Calculated properties

triclinic Hf₂ON₂ [P1] by the Bethe-Salpeter equation (on r2SCAN's bands) -> Eb^BSE (lowest singlet exciton) 0.184 eV, offset above S1 of the lowest singlet exciton that is not optically dark 0.000 meV